transition-state theory on rev-vdW-DF2//r²SCAN+rVV10 gives trimethylaluminium adsorbed on a full inhibitor layer of acetic acid (bound by AcOH → C2H3O2* + ½ H2; 7.4 per nm²) on bare W(110) surface (1.48 nm² periodic slab, gas held at 10 Pa) (remark: not checked against measurements; with estimated vibrations) a log10 of the equilibrium fractional coverage by the intact molecule, ignoring reactions (250 °C) of -4.5.
transition-state theory on rev-vdW-DF2//r²SCAN+rVV10 predicts that tetrakis(dimethylamido)hafnium adsorbed on a full inhibitor layer of butanal (bound by butanal → C4H7O* + ½ H2; 3.8 per nm²), less one molecule per cell, on bare Ru(0001) surface (1.57 nm² periodic slab, gas held at 10 Pa) (remark: not checked against measurements; with estimated vibrations) has a log10 of the equilibrium fractional coverage by the intact molecule, ignoring reactions (250 °C) of -13.3.
transition-state theory on HSE06-D3(BJ)//r²SCAN+rVV10 gives thiophene adsorbed on methylated a-SiO₂ slab modeling SiOCH, bearing 2.8 Si-CH₃ groups and 1.4 OH groups per nm² (1.45 nm² periodic slab, gas held at 10 Pa) (remark: not checked against measurements; one patch of a glass that a learned potential made; the slab may have a lower form) a log10 of the equilibrium fractional coverage by the intact molecule, ignoring reactions (250 °C) of -5.9.
transition-state theory on optB88-vdW//r²SCAN+rVV10 gives Mo(CO)6 adsorbed on bare Mo(110) surface (1.12 nm² periodic slab, gas held at 10 Pa) (remark: not checked against measurements; the adsorbed molecule has a nearly broken bond) a log10 of the equilibrium fractional coverage by the intact molecule, ignoring reactions (250 °C) of 0.0.
transition-state theory on HSE06-D3(BJ)//r²SCAN+rVV10 gives (cyclopentadienyl)trimethoxohafnium adsorbed on a full inhibitor layer of bis(dimethylamino)dimethylsilane (bound by SiMe2(NMe2)2 + H* → SiC4H12N* + C2H7N; 1.7 per nm²), less one molecule per cell, on amorphous HfO2 with 6.7 OH per nm² (1.19 nm² cell, gas at 10 Pa) (remark: not checked against measurements; one patch of a glass that a learned potential made; with estimated vibrations) a log10 of the equilibrium fractional coverage by the intact molecule, ignoring reactions (250 °C) of -1.2.
transition-state theory on rev-vdW-DF2//r²SCAN+rVV10 predicts that MoO2Cl2 adsorbed on a full inhibitor layer of pivalic acid (bound by tBuCOOH + NH2* → C5H9O2* + NH3; 3.4 per nm²) on amorphous Si₃N₄ with surface densities of 4.3 NH₂ and 4.3 NH per nm² (1.16 nm² periodic slab, gas held at 10 Pa) (remark: not checked against measurements; one patch of a glass that a learned potential made; the slab has a lower form; with estimated vibrations) has a log10 of the equilibrium fractional coverage by the intact molecule, ignoring reactions (400 °C) of -11.3.
transition-state theory on optB88-vdW//r²SCAN+rVV10 predicts that tricarbonyl(1,3-cyclohexadiene)ruthenium adsorbed on a full inhibitor layer of acetic acid (bound by AcOH → C2H3O2* + ½ H2; 5.6 per nm²), less one molecule per cell, on bare TiN(100) slab (1.78 nm² periodic slab, gas held at 10 Pa) (remark: not checked against measurements; with estimated vibrations) has a log10 of the equilibrium fractional coverage by the intact molecule, ignoring reactions (250 °C) of -2.0.
transition-state theory on optB88-vdW//r²SCAN+rVV10 predicts that (dimethylamino)dimethyl(octyl)silane adsorbed on bare Cu(111) surface (1.48 nm² periodic slab, gas held at 10 Pa) (remark: not checked against measurements; crowded by its periodic images) has a log10 of the equilibrium fractional coverage by the intact molecule, ignoring reactions (250 °C) of -0.6.
transition-state theory on rev-vdW-DF2//r²SCAN+rVV10 predicts that bis(dimethylamino)dimethylsilane adsorbed on amorphous Al₂O₃ with 7.2 OH/nm² (1.11 nm² periodic slab, gas held at 10 Pa) (remark: not checked against measurements; one patch of a glass that a learned potential made; the slab has a lower form) has a log10 of the equilibrium fractional coverage by the intact molecule, ignoring reactions (250 °C) of -6.0.